Computed values

solid Mo(C5H12N2S)(CO)5 (C5H12N2S has SMILES CN(C)C(=S)N(C)C) (molecular crystal, space group P21/c, Z = 4 in the primitive cell) was studied in rev-vdW-DF2, where its mean Mo-C bond length equals 2.029 Å, its mean Mo-S bond length equals 2.602 Å, its shortest intermolecular O-H contact equals 2.43 Å, its shortest intermolecular C-H contact equals 2.82 Å, its shortest intermolecular O-C contact equals 3.12 Å and its shortest intermolecular Mo-O contact equals 4.14 Å.